Experiment gives the (0001) surface of Zn (P63/mmc) a surface energy of 0.575 J/m² (hcp, single crystal, (0001) face, cleavage). When the (0001) hexagonal close-packed Zn surface (slab thickness = 7.4 Å) is calculated with PBE, the specific surface energy is 0.35 J/m^2.
When Ti2SSe3 in P3m1 is calculated with LDA, the electronic DOS in a window of about ±0.4 eV centered on the Fermi energy is 0.303 states/eV per atom.
When RbGeCl3 in P21/m is calculated with PBE+D3(BJ) (remark: doubtful: it includes the strain energy of another functional's geometry), the formation energy is -1.54 eV atom⁻¹.
We ran PBEsol on Mg substituting for In in InAl2P2As in P3m1 (1 in 4) and found that its a-axis lattice constant is 3.983 Å, its c is 9.916 Å, its average distance from the dopant site to its 4 nearest neighbors is 2.491 Å and its relative variation of the volume per atom is -0.647 %.
When a Se atom occupying a C lattice site in TiMo3C2N2 in P-3m1 (1 out of 8) is calculated with PBEsol, the substitution energy is 2.08 eV.
We ran r2SCAN on a Ge atom occupying an In lattice site (next to 3 As and 1 P) in CuPt-ordered In2PAs in R3m (1 out of 14) and found that its substitution energy is 1.48 eV.
We ran PBE on the (111) cubic Pt3Al surface (slab thickness = 6.7 Å) and found that its work function Φ is 5.12 eV.
When an ultrathin sheet of 1T-HfS2 in P-3m1 (2 monolayers) is calculated with vdW-DF-cx, the valence band maximum below the vacuum level is 6.37 eV.
When Li4ZrTiSi2O10 in P4mm is calculated with HSE06 (remark: doubtful: it includes the strain energy of another functional's geometry), the mixing energy relative to Li2TiSiO5 and Li2ZrSiO5 in the P4/nmm structure is 9.962 meV per atom.
We ran PBEsol on the (110) PdFe3 surface in Fm-3m (slab thickness = 6.2 Å) and found that its electronic DOS in a window of about ±0.2 eV centered on the Fermi energy is 1.002 states/eV per atom, its near-EF spin polarization is -63.58 % and its max. atomic spin moment ms is 2.987 μB.
When MgCd3O4 in Pm-3m is calculated with PBE, the V/N is 12.8 Å³ per atom.
When a thin film exposing the (110) face of InN (approx. thickness 11 Å, Al instead of the outermost In) is calculated with MS2, the valence band maximum below the vacuum level is 5.34 eV.